HSE06@PBE predicts that SnSi$_4$C$_7$ (P-6, #174) has a calculated minimum direct energy gap of 0.760 eV. rSCAN gives ordered Hg$_{0.5}$Zn$_{0.5}$S (P3m1, #156) a calculated minimum direct energy gap of 0.804 eV.